Simulation summary

cubic CrRb3H6 [Fm-3m, No. 225], point defect V_Cr^{0}, supercell of 40 atoms
functional: optB86b-vdW+SOC
net spin moment of the cell: 8.001 μB
largest spin moment on one atom: 2.741 μB
largest orbital moment on one atom, in size: 0.014 μB